RhCo3Pt2 intermetallic (#164) by SOGGA -> net spin moment 1.1 μB/atom
potassium cobalt chloride (KCoCl3), (10-10) slab, thickness: approx. 12 Å, indexing: ordered cell, substitution: Na for outermost K by DFT-HSE06 -> net spin moment 0.6 μB/atom
Rh4CoAl5 (P4/mmm), (110) surface, 8.3 Å film by r²SCAN+rVV10 -> net spin moment 0.0 μB/atom
chromium titanium telluride (CrTi2Te4) (#12), (110) surface plane, 7.2 Å slab by DFT-r2SCAN -> net spin moment 0.9 μB/atom
FeRhCu2 intermetallic (#119) by DFT-PBEsol -> net spin moment 0.9 μB/atom
GdOCl (P4/nmm), (100) surface, 7.8 Å film by DFT-HSE06 -> net spin moment 2.3 μB/atom
zirconium vanadium boride (ZrV2B2) (#139), (100) surface plane, 5.1 Å slab by PBEsol+SOC -> net spin moment 0.2 μB/atom
Fe3Ga2 (R-3m) by DFT-r2SCAN -> net spin moment 1.4 μB/atom
CoTeMoO6 (#18) by r²SCAN-L (remark: not the ground state) -> net spin moment 0.3 μB/atom
RuCo2Ni2 (C2/m), (001) surface, 10.6 Å film by DFT-r2SCAN -> net spin moment 1.3 μB/atom
CoPdNi2 intermetallic (#156) by DFT-PBEsol -> net spin moment 0.9 μB/atom
SrPb3TiVO8 (Amm2) by r²SCAN-L -> net spin moment 0.1 μB/atom
iron antimonide (Fe2Sb3) (#167), (10-11) surface plane, 5.2 Å slab by DFT-HSE06 -> net spin moment 1.0 μB/atom
scandium iron arsenide (ScFe4As2) (#136), (001) surface plane, 9.3 Å slab by HISS -> net spin moment 1.6 μB/atom
MnFe2Co3 intermetallic (#65) by DFT (LDA) -> net spin moment 1.9 μB/atom
CsFeGaF6 (P312), (11-20) surface, 5.4 Å film by r²SCAN+rVV10 -> net spin moment 0.4 μB/atom
manganese germanide (MnGe2) (#140), (101) surface plane, 13.2 Å slab by optB86b-vdW -> net spin moment 0.7 μB/atom
RuBa2O2Se2 (#12) by HSE12s -> net spin moment 0.3 μB/atom
yttrium manganese palladium silicide (YMnPdSi2), (100) slab, ~8 Å thick by DFT (LDA) -> net spin moment 0.5 μB/atom
Co5Si3 (Cmmm) by DFT-r2SCAN -> net spin moment 0.2 μB/atom
chromium tantalum niobium carbide (Cr2TaNbC4) (#166), (11-20) surface plane, 4.6 Å slab by DFT-PBEsol -> net spin moment 0.1 μB/atom
Co3Al (Fm-3m), (110) surface, 5.9 Å film by DFT-r2SCAN -> net spin moment 1.2 μB/atom
Cu6Pt5Pd2NiCo2 (#1) by DFT-PBEsol -> net spin moment 0.3 μB/atom
VWFe2 intermetallic (#123), (110) surface plane, 5.8 Å slab by DFT (LDA) -> net spin moment 0.1 μB/atom